{"compound": "BaPbHf2O6", "space_group": "P4/mmm, #123", "system": "-1.5% biaxial strain in the (001) plane", "method": "PBEsol", "volume [A^3/atom]": 13.8}
{"compound": "ZrTiCr2N4", "space_group": "P2/m, #10", "method": "MACE-MPA-0 (machine-learned potential)", "remark": "without LO-TO splitting", "highest optical phonon frequency at Γ [cm-1]": 515}